First-principles data

Compound & Space group & Case & Theory & Remark & Result & experiment \\
\hline
ordered CuI₀.₂₅Br₀.₇₅ & P4̄3m, No. 215 & - & PBE0 & - & calculated E_gap 3.0 eV & - \\
niobium pentoxide(010) surface & Pmmn, No. 59 & 6.4 Å thin film & DFT-PBEsol & - & E_surf 0.7 J m⁻² & - \\
ordered Hf₀.₅Ti₀.₅Si₂ & Amm2, No. 38 & neutral V_Ti, 30-atom supercell, -2.4% in-plane biaxial strain, (010)-oriented in the ordered crystal's frame & DFT-PBE & - & mean density of states in a window of roughly ±0.4 eV centred on E_F 0.260 states/eV per atom & - \\
intermetallic MnCo(112̄0) surface & P6̄m2, No. 187 & 6.1 Å thin film & DFT-PBE & doubtful & mean density of states in a window of roughly ±0.2 eV centred on E_F 1.991 states/eV per atom & - \\
InP & - & (110) film, about 8 Å thick, with Sb for the outermost P & PBE+D4 & - & conduction band minimum below the vacuum level 3.7 eV & - \\
Ca6Ag6SbAsP4 & P-6 & - & DFT-PBEsol & - & v_t (polycrystal) 2.782 km/s; elastic-constant Debye temperature T_D 337.8 K & - \\
C49 zirconium disilicide(001) surface & - & 5.5 Å thin film & DFT-PBE & - & nearest-neighbor distance averaged over all atoms 2.544 angstrom; extent of the slab's atomic coordinates along the surface normal 3.858 angstrom; shortest interatomic contact 2.376 angstrom & - \\
SnSSe & C2/m, No. 12 & freestanding sheet, 2 layers thick & PET-OMat-S+D3(BJ) (machine-learned potential) & - & energy of cleavage 0.4 J m⁻² & - \\
trigonal tellurium(0001) surface & P3₁21, No. 152 & 8.0 Å thin film & DFT-PBEsol & doubtful & nearest-neighbor distance averaged over all atoms 2.902 angstrom; shortest interatomic contact 2.902 angstrom & - \\
ordered PbS₀.₅Se₀.₅(112̄0) surface & R3̄m, No. 166 & 8.5 Å thin film & CHGNet 0.3.0 (machine-learned potential) & - & E_surf 0.1 J m⁻² & - \\
hafnium molybdenum carbide (HfMoC) & Pnma, No. 62 & neutral V_Mo, supercell size: 24 atoms & vdW-DF2 & - & mean density of states in a window of roughly ±0.4 eV centred on E_F 0.595 states/eV per atom & - \\
tantalum pentoxide(010) surface & Cmmm, No. 65 & 6.6 Å thin film & DFT-r2SCAN & - & conduction band minimum below the vacuum level 3.5 eV & Ta2O5 (phase not stated): electron affinity 3.3 eV \\